Simulation summary

the reaction MoH2Cp2* → MoHCp2* + H* on Mo(110) precovered with 11.4 H per nm² (1.75 nm² cell) was studied in RPBE//rev-vdW-DF2 (remark: the clean surface's value is doubtful), where its energy of the transition state less that on the clean surface, both relative to the gas equals 1.35 eV.

Within r²SCAN+rVV10, the reaction ZrCl4 → ZrCl3* + Cl* on bare W(110) (1.13 nm² cell) (remark: not checked against measurements) is found to have a reaction energy (from the separated reactants to the adsorbed products) of -3.42 eV.

An O atom (bonded to 1 In and 3 Zn; 3.07 Å from the defect) at interstitial H (charge +1; as a hydroxyl; nearest metals Zn at 2.2 Å, Zn at 2.5 Å, In at 2.6 Å, In at 2.7 Å and Ga at 2.9 Å) in a-InGaZnO (In:Ga:Zn = 5:1:6) was studied in r2SCAN (remark: not checked against measurements; a learned potential made the glass; without the cell's charged background, about 0.2 eV higher per unit of positive charge; with the core hole its sign may differ), where its initial-state O 1s binding-energy shift (relative to its element's mean in the defect-free film) equals -0.39 eV and its initial-state O 1s binding-energy shift (relative to the same atom without the defect) equals 0.24 eV.

A surface Pt atom (bonded to 9 Pt, and to C of the adsorbate; 0.1 Å above the adsorbate-free surface's top heavy atom) beside the adsorbed product of the step RuCp2 → Ru(C5H5)* + C5H5* on clean (111) surface of platinum (coverage 0.94 per nm²) was studied in PBEsol ΔSCF on r²SCAN+rVV10 geometries (remark: its lab check passed, but had no case like this; the program warned about the relaxation's electronic state; the product may have lower forms), where its core-level Pt 4f7/2 binding energy (from the Fermi level, calibrated to one measured line) equals 71.40 eV and its core-level Pt 4f7/2 binding-energy shift (relative to the substrate's own line) equals 0.34 eV.

One HF molecule in borophosphosilicate glass with three B and two P to 14 Si (modelled as Si28B6P4O75) (at one cell's bottleneck, in a ring of 8 Si, 2 B and 10 O atoms, centred 2.28 Å from the nearest atom of the undisturbed glass, closest contact H to O 1.49 Å, at the transition state) was studied in r²SCAN+rVV10 (remark: the glass is a bond-switching model; for the intact gas, which may also react with the glass), where its Bader charge of the molecule equals -0.05 e, its bond length in the molecule equals 0.965 Å, its largest displacement of an atom of the glass equals 0.38 Å and its strain energy of the glass equals 0.36 eV.

Molybdenum-site silver in tetragonal MoSi2 was studied in PBEsol (remark: not checked against measurements), where its relaxation volume equals 5.7 Å³, its slope of the formation energy with tensile biaxial strain in the (001) plane equals -162 meV/% and its slope of the formation energy with tensile strain under uniaxial stress along [100] equals -60 meV/%.

The removal of one surface atom as ZnCl2(g) on hydroxylated wurtzite ZnO(0001), with 5.6 bridging OH per nm², after adsorbing 5.5 HCl per nm² (1.08 nm² cell) was studied in RPBE//r²SCAN+rVV10 (remark: not checked against measurements; a rebuilt layer, which a real surface needn't reach; an upper bound; the polar slab has an unscreened field), where its removal energy (at the easiest site found, with any ligands taken from the surface) equals 1.57 eV.

Interstitial cobalt (Co_i) diffusion in cubic TiN (Fm-3m) was studied in r2SCAN, where its Bader charge of Co (at the transition state) equals 0.07 e, its magnetic moment of Co (at the transition state) equals 0.0 μB, its relaxation volume (at the transition state) equals 16.5 Å³, its shortest Co-N distance (at the transition state) equals 1.78 Å and its shortest Co-Ti distance (at the transition state) equals 1.89 Å.